Calculated properties

BI3/Mo(111) adsorption system / optB88-vdW//rev-vdW-DF2 (remark: the same calculation in rev-vdW-DF2 missed its lab check on binding energies) / ΔG_ads (harmonic approximation, 200 °C, 10 Pa): -1.28 eV / ΔG_ads (harmonic approximation, 300 °C, 10 Pa): -1.04 eV / ΔG_ads (harmonic approximation, 400 °C, 10 Pa): -0.81 eV
C2H2/Ru(0001) adsorption system / optB88-vdW//rev-vdW-DF2 (remark: the same calculation in rev-vdW-DF2 missed its lab check on binding energies) / ΔG_ads (harmonic approximation, 200 °C, 10 Pa): -1.79 eV / ΔG_ads (harmonic approximation, 300 °C, 10 Pa): -1.53 eV / ΔG_ads (harmonic approximation, 400 °C, 10 Pa): -1.28 eV